DD-RSH-CAM with spin-orbit coupling run on KAuTe [Pmma] finished: calculated VBM–CBM gap = 2.7 eV
r2SCAN+rVV10 run on LiAgCrO4 [R3] finished: mean atomic volume = 14 Å³/atom
r2SCAN+rVV10 run on Rb2PtP2 [Cmcm] finished: total (electronic + ionic) dielectric constant = 11
PBEsol run on LiHfS2 [R3m] finished: mean atomic volume = 17 Å³/atom